Calculated properties

GGA-PBEsol gives Ru5 Sn1 Ti4 (space group P4/mmm, tetragonal) a volume per atom of 14.5 Å^3/atom.